We ran LDA on GaAlAsBi [I2_12_12_1] ((001) in-plane biaxial strain of +2%) and found that its mean atomic volume is 26.6 A^3/atom.